First-principles data

1. tetragonal CdIn2Se4 (cadmium indium selenide) (I-42m): r2SCAN+rVV10 lattice thermal conductivity along a at 300 K by the Boltzmann equation in r2SCAN 4.83 W/(m K), lattice thermal conductivity along b at 300 K by the Boltzmann equation in r2SCAN 4.83 W/(m K), lattice thermal conductivity along c at 300 K by the Boltzmann equation in r2SCAN 3.28 W/(m K), free path beyond which half of the heat is carried at 300 K by the Boltzmann equation in r2SCAN 44.3 nm, mean lattice thermal conductivity with one isotope of each element at 300 K by the Boltzmann equation in r2SCAN 4.39 W/(m K), share of the heat-carrying phonons' scattering that is by four-phonon collisions at 300 K by the Boltzmann equation in r2SCAN 13.0 %
2. monoclinic ZnTeO4 (P2/c): r2SCAN lattice thermal conductivity along a at 300 K by the Boltzmann equation in r2SCAN 6.33 W/(m K), lattice thermal conductivity along b at 300 K by the Boltzmann equation in r2SCAN 5.39 W/(m K), lattice thermal conductivity along c at 300 K by the Boltzmann equation in r2SCAN 6.96 W/(m K), free path beyond which half of the heat is carried at 300 K by the Boltzmann equation in r2SCAN 29.2 nm, mean lattice thermal conductivity with one isotope of each element at 300 K by the Boltzmann equation in r2SCAN 6.36 W/(m K), share of the heat-carrying phonons' scattering that is by four-phonon collisions at 300 K by the Boltzmann equation in r2SCAN 9.3 %
3. monoclinic ScSbS3 (P21/m): r2SCAN+rVV10 lattice thermal conductivity along a at 300 K by the Boltzmann equation in r2SCAN 5.59 W/(m K), lattice thermal conductivity along b at 300 K by the Boltzmann equation in r2SCAN 8.73 W/(m K), lattice thermal conductivity along c at 300 K by the Boltzmann equation in r2SCAN 1.31 W/(m K), free path beyond which half of the heat is carried at 300 K by the Boltzmann equation in r2SCAN 64.7 nm, mean lattice thermal conductivity with one isotope of each element at 300 K by the Boltzmann equation in r2SCAN 5.23 W/(m K), share of the heat-carrying phonons' scattering that is by four-phonon collisions at 300 K by the Boltzmann equation in r2SCAN 4.2 %
4. orthorhombic Hg2CdTe2S (Cmc21): r2SCAN+rVV10 lattice thermal conductivity along a at 300 K by the Boltzmann equation in r2SCAN 0.40 W/(m K), lattice thermal conductivity along b at 300 K by the Boltzmann equation in r2SCAN 0.43 W/(m K), lattice thermal conductivity along c at 300 K by the Boltzmann equation in r2SCAN 0.51 W/(m K), free path beyond which half of the heat is carried at 300 K by the Boltzmann equation in r2SCAN 6.5 nm, mean lattice thermal conductivity with one isotope of each element at 300 K by the Boltzmann equation in r2SCAN 0.45 W/(m K), share of the heat-carrying phonons' scattering that is by four-phonon collisions at 300 K by the Boltzmann equation in r2SCAN 38.7 %
5. monoclinic RuAsTe (P21/c): r2SCAN lattice thermal conductivity along a at 300 K by the Boltzmann equation in r2SCAN 21.42 W/(m K), lattice thermal conductivity along b at 300 K by the Boltzmann equation in r2SCAN 22.78 W/(m K), lattice thermal conductivity along c at 300 K by the Boltzmann equation in r2SCAN 23.60 W/(m K), free path beyond which half of the heat is carried at 300 K by the Boltzmann equation in r2SCAN 83.1 nm, mean lattice thermal conductivity with one isotope of each element at 300 K by the Boltzmann equation in r2SCAN 24.31 W/(m K), share of the heat-carrying phonons' scattering that is by four-phonon collisions at 300 K by the Boltzmann equation in r2SCAN 3.1 %
6. monoclinic Mg2ZnTe3 (Cc): r2SCAN lattice thermal conductivity along a at 300 K by the Boltzmann equation in r2SCAN 11.11 W/(m K), lattice thermal conductivity along b at 300 K by the Boltzmann equation in r2SCAN 10.25 W/(m K), lattice thermal conductivity along c at 300 K by the Boltzmann equation in r2SCAN 11.17 W/(m K), free path beyond which half of the heat is carried at 300 K by the Boltzmann equation in r2SCAN 265.7 nm, mean lattice thermal conductivity with one isotope of each element at 300 K by the Boltzmann equation in r2SCAN 11.08 W/(m K), share of the heat-carrying phonons' scattering that is by four-phonon collisions at 300 K by the Boltzmann equation in r2SCAN 16.3 %
7. Mg2GaPN4 (Pmn21): r2SCAN lattice thermal conductivity along a at 300 K by the Boltzmann equation in r2SCAN 46.79 W/(m K), lattice thermal conductivity along b at 300 K by the Boltzmann equation in r2SCAN 33.07 W/(m K), lattice thermal conductivity along c at 300 K by the Boltzmann equation in r2SCAN 50.37 W/(m K), free path beyond which half of the heat is carried at 300 K by the Boltzmann equation in r2SCAN 218.5 nm, mean lattice thermal conductivity with one isotope of each element at 300 K by the Boltzmann equation in r2SCAN 44.86 W/(m K), share of the heat-carrying phonons' scattering that is by four-phonon collisions at 300 K by the Boltzmann equation in r2SCAN 1.9 %
8. chalcopyrite copper aluminum diselenide: r2SCAN lattice thermal conductivity along a at 300 K by the Boltzmann equation in r2SCAN 5.55 W/(m K), lattice thermal conductivity along b at 300 K by the Boltzmann equation in r2SCAN 5.55 W/(m K), lattice thermal conductivity along c at 300 K by the Boltzmann equation in r2SCAN 6.07 W/(m K), free path beyond which half of the heat is carried at 300 K by the Boltzmann equation in r2SCAN 148.4 nm, mean lattice thermal conductivity with one isotope of each element at 300 K by the Boltzmann equation in r2SCAN 5.77 W/(m K), share of the heat-carrying phonons' scattering that is by four-phonon collisions at 300 K by the Boltzmann equation in r2SCAN 14.8 %
9. CaZrN2 (R-3m): r2SCAN lattice thermal conductivity along a at 300 K by the Boltzmann equation in r2SCAN 14.72 W/(m K), lattice thermal conductivity along b at 300 K by the Boltzmann equation in r2SCAN 14.72 W/(m K), lattice thermal conductivity along c at 300 K by the Boltzmann equation in r2SCAN 8.64 W/(m K), free path beyond which half of the heat is carried at 300 K by the Boltzmann equation in r2SCAN 20.5 nm, mean lattice thermal conductivity with one isotope of each element at 300 K by the Boltzmann equation in r2SCAN 13.01 W/(m K), share of the heat-carrying phonons' scattering that is by four-phonon collisions at 300 K by the Boltzmann equation in r2SCAN 8.3 %
10. Ag2InGaO4 (P-3m1): r2SCAN lattice thermal conductivity along a at 300 K by the Boltzmann equation in r2SCAN 11.18 W/(m K), lattice thermal conductivity along b at 300 K by the Boltzmann equation in r2SCAN 11.18 W/(m K), lattice thermal conductivity along c at 300 K by the Boltzmann equation in r2SCAN 17.79 W/(m K), free path beyond which half of the heat is carried at 300 K by the Boltzmann equation in r2SCAN 45.3 nm, mean lattice thermal conductivity with one isotope of each element at 300 K by the Boltzmann equation in r2SCAN 13.49 W/(m K), share of the heat-carrying phonons' scattering that is by four-phonon collisions at 300 K by the Boltzmann equation in r2SCAN 13.8 %
11. Ag2Ga2SeS3 (C2): r2SCAN+rVV10 lattice thermal conductivity along a at 300 K by the Boltzmann equation in r2SCAN 0.65 W/(m K), lattice thermal conductivity along b at 300 K by the Boltzmann equation in r2SCAN 0.62 W/(m K), lattice thermal conductivity along c at 300 K by the Boltzmann equation in r2SCAN 0.69 W/(m K), free path beyond which half of the heat is carried at 300 K by the Boltzmann equation in r2SCAN 3.7 nm, mean lattice thermal conductivity with one isotope of each element at 300 K by the Boltzmann equation in r2SCAN 0.65 W/(m K), share of the heat-carrying phonons' scattering that is by four-phonon collisions at 300 K by the Boltzmann equation in r2SCAN 27.9 %
12. rhombohedral PdGeF6 (R-3): r2SCAN (remark: without scattering by spins) lattice thermal conductivity along a at 300 K by the Boltzmann equation in r2SCAN 6.70 W/(m K), lattice thermal conductivity along b at 300 K by the Boltzmann equation in r2SCAN 6.70 W/(m K), lattice thermal conductivity along c at 300 K by the Boltzmann equation in r2SCAN 8.80 W/(m K), mean lattice thermal conductivity with one isotope of each element at 300 K by the Boltzmann equation in r2SCAN 7.44 W/(m K), lattice thermal conductivity in its best direction at 300 K by the Boltzmann equation in r2SCAN 8.80 W/(m K)
13. tetragonal Na2HgGeO4 (I-4): r2SCAN lattice thermal conductivity along a at 300 K by the Boltzmann equation in r2SCAN 1.80 W/(m K), lattice thermal conductivity along b at 300 K by the Boltzmann equation in r2SCAN 1.80 W/(m K), lattice thermal conductivity along c at 300 K by the Boltzmann equation in r2SCAN 1.27 W/(m K), free path beyond which half of the heat is carried at 300 K by the Boltzmann equation in r2SCAN 9.7 nm, mean lattice thermal conductivity with one isotope of each element at 300 K by the Boltzmann equation in r2SCAN 1.63 W/(m K), share of the heat-carrying phonons' scattering that is by four-phonon collisions at 300 K by the Boltzmann equation in r2SCAN 29.6 %
14. monoclinic CuPt2S4 (P2/m): r2SCAN lattice thermal conductivity along a at 300 K by the Boltzmann equation in r2SCAN 11.13 W/(m K), lattice thermal conductivity along b at 300 K by the Boltzmann equation in r2SCAN 10.83 W/(m K), lattice thermal conductivity along c at 300 K by the Boltzmann equation in r2SCAN 8.04 W/(m K), free path beyond which half of the heat is carried at 300 K by the Boltzmann equation in r2SCAN 117.8 nm, mean lattice thermal conductivity with one isotope of each element at 300 K by the Boltzmann equation in r2SCAN 10.31 W/(m K), share of the heat-carrying phonons' scattering that is by four-phonon collisions at 300 K by the Boltzmann equation in r2SCAN 11.3 %
15. rhombohedral Ba3W2O9 (R-3c): r2SCAN lattice thermal conductivity along a at 300 K by the Boltzmann equation in r2SCAN 1.39 W/(m K), lattice thermal conductivity along b at 300 K by the Boltzmann equation in r2SCAN 1.39 W/(m K), lattice thermal conductivity along c at 300 K by the Boltzmann equation in r2SCAN 1.64 W/(m K), free path beyond which half of the heat is carried at 300 K by the Boltzmann equation in r2SCAN 7.0 nm, mean lattice thermal conductivity with one isotope of each element at 300 K by the Boltzmann equation in r2SCAN 1.47 W/(m K), share of the heat-carrying phonons' scattering that is by four-phonon collisions at 300 K by the Boltzmann equation in r2SCAN 13.3 %
16. chalcopyrite copper aluminum ditelluride: r2SCAN lattice thermal conductivity along a at 300 K by the Boltzmann equation in r2SCAN 9.91 W/(m K), lattice thermal conductivity along b at 300 K by the Boltzmann equation in r2SCAN 9.91 W/(m K), lattice thermal conductivity along c at 300 K by the Boltzmann equation in r2SCAN 9.68 W/(m K), free path beyond which half of the heat is carried at 300 K by the Boltzmann equation in r2SCAN 149.0 nm, mean lattice thermal conductivity with one isotope of each element at 300 K by the Boltzmann equation in r2SCAN 10.07 W/(m K), share of the heat-carrying phonons' scattering that is by four-phonon collisions at 300 K by the Boltzmann equation in r2SCAN 16.3 % [experiment: thermal conductivity 0.0325 W/(cm K), or 3.25 W/(m K) (chalcopyrite)]
17. tetragonal Y5CuTe4 (I4/m): r2SCAN (remark: without scattering by electrons; metallic, and in good metals electrons carry most of the heat; the lattice part leaves out scattering by electrons, so may be too high) lattice thermal conductivity along a at 300 K by the Boltzmann equation in r2SCAN 5.35 W/(m K), lattice thermal conductivity along b at 300 K by the Boltzmann equation in r2SCAN 5.35 W/(m K), lattice thermal conductivity along c at 300 K by the Boltzmann equation in r2SCAN 9.36 W/(m K), mean lattice thermal conductivity with one isotope of each element at 300 K by the Boltzmann equation in r2SCAN 6.79 W/(m K), lattice thermal conductivity in its best direction at 300 K by the Boltzmann equation in r2SCAN 9.36 W/(m K)
18. orthorhombic CuAlSeS (I212121): r2SCAN lattice thermal conductivity along a at 300 K by the Boltzmann equation in r2SCAN 5.20 W/(m K), lattice thermal conductivity along b at 300 K by the Boltzmann equation in r2SCAN 4.97 W/(m K), lattice thermal conductivity along c at 300 K by the Boltzmann equation in r2SCAN 5.17 W/(m K), free path beyond which half of the heat is carried at 300 K by the Boltzmann equation in r2SCAN 143.9 nm, mean lattice thermal conductivity with one isotope of each element at 300 K by the Boltzmann equation in r2SCAN 5.15 W/(m K), share of the heat-carrying phonons' scattering that is by four-phonon collisions at 300 K by the Boltzmann equation in r2SCAN 13.3 %
19. cubic Cd3ZnSe4 (P-43m): r2SCAN lattice thermal conductivity along a at 300 K by the Boltzmann equation in r2SCAN 5.75 W/(m K), lattice thermal conductivity along b at 300 K by the Boltzmann equation in r2SCAN 5.75 W/(m K), lattice thermal conductivity along c at 300 K by the Boltzmann equation in r2SCAN 5.75 W/(m K), free path beyond which half of the heat is carried at 300 K by the Boltzmann equation in r2SCAN 136.4 nm, mean lattice thermal conductivity with one isotope of each element at 300 K by the Boltzmann equation in r2SCAN 5.84 W/(m K), share of the heat-carrying phonons' scattering that is by four-phonon collisions at 300 K by the Boltzmann equation in r2SCAN 24.2 %
20. NaNiIO6 (P312): r2SCAN lattice thermal conductivity along a at 300 K by the Boltzmann equation in r2SCAN 18.77 W/(m K), lattice thermal conductivity along b at 300 K by the Boltzmann equation in r2SCAN 18.77 W/(m K), lattice thermal conductivity along c at 300 K by the Boltzmann equation in r2SCAN 1.60 W/(m K), free path beyond which half of the heat is carried at 300 K by the Boltzmann equation in r2SCAN 40.7 nm, mean lattice thermal conductivity with one isotope of each element at 300 K by the Boltzmann equation in r2SCAN 13.13 W/(m K), share of the heat-carrying phonons' scattering that is by four-phonon collisions at 300 K by the Boltzmann equation in r2SCAN 10.8 %
21. rhombohedral aluminum carbide: r2SCAN+rVV10 lattice thermal conductivity along a at 300 K by the Boltzmann equation in r2SCAN 29.50 W/(m K), lattice thermal conductivity along b at 300 K by the Boltzmann equation in r2SCAN 29.50 W/(m K), lattice thermal conductivity along c at 300 K by the Boltzmann equation in r2SCAN 28.79 W/(m K), free path beyond which half of the heat is carried at 300 K by the Boltzmann equation in r2SCAN 56.3 nm, mean lattice thermal conductivity with one isotope of each element at 300 K by the Boltzmann equation in r2SCAN 29.32 W/(m K), share of the heat-carrying phonons' scattering that is by four-phonon collisions at 300 K by the Boltzmann equation in r2SCAN 4.0 %
22. orthorhombic ZrGeTe4 (Cmc21): r2SCAN+rVV10 lattice thermal conductivity along a at 300 K by the Boltzmann equation in r2SCAN 7.42 W/(m K), lattice thermal conductivity along b at 300 K by the Boltzmann equation in r2SCAN 1.03 W/(m K), lattice thermal conductivity along c at 300 K by the Boltzmann equation in r2SCAN 2.69 W/(m K), free path beyond which half of the heat is carried at 300 K by the Boltzmann equation in r2SCAN 50.7 nm, mean lattice thermal conductivity with one isotope of each element at 300 K by the Boltzmann equation in r2SCAN 3.79 W/(m K), share of the heat-carrying phonons' scattering that is by four-phonon collisions at 300 K by the Boltzmann equation in r2SCAN 5.0 %
23. NaGaO2 (Pna21): r2SCAN lattice thermal conductivity along a at 300 K by the Boltzmann equation in r2SCAN 7.97 W/(m K), lattice thermal conductivity along b at 300 K by the Boltzmann equation in r2SCAN 10.52 W/(m K), lattice thermal conductivity along c at 300 K by the Boltzmann equation in r2SCAN 9.71 W/(m K), free path beyond which half of the heat is carried at 300 K by the Boltzmann equation in r2SCAN 51.8 nm, mean lattice thermal conductivity with one isotope of each element at 300 K by the Boltzmann equation in r2SCAN 9.45 W/(m K), share of the heat-carrying phonons' scattering that is by four-phonon collisions at 300 K by the Boltzmann equation in r2SCAN 7.9 %
24. chalcopyrite lithium aluminum telluride: r2SCAN lattice thermal conductivity along a at 300 K by the Boltzmann equation in r2SCAN 6.39 W/(m K), lattice thermal conductivity along b at 300 K by the Boltzmann equation in r2SCAN 6.39 W/(m K), lattice thermal conductivity along c at 300 K by the Boltzmann equation in r2SCAN 8.63 W/(m K), free path beyond which half of the heat is carried at 300 K by the Boltzmann equation in r2SCAN 112.6 nm, mean lattice thermal conductivity with one isotope of each element at 300 K by the Boltzmann equation in r2SCAN 7.45 W/(m K), share of the heat-carrying phonons' scattering that is by four-phonon collisions at 300 K by the Boltzmann equation in r2SCAN 14.3 %